Simulation summary

[LAK] cubic CdS [F-43m], uniaxially strained by -0.5% along [001]: calculated smallest direct gap = 1.739 eV; vs measured: unstrained CdS (sphalerite, F-43m): band gap = 2.42 eV (298 K)